- monoclinic LiGaSTe (space group Cc): DFT (r2SCAN) lattice parameter a 8.454 Å, b-axis length 8.493 Å, unit-cell parameter c 6.777 Å, theoretical density 3.979 g/cc, average nearest-neighbor distance ⟨dNN⟩ 2.417 Å, angle β between the conventional lattice vectors a and c 125.8 deg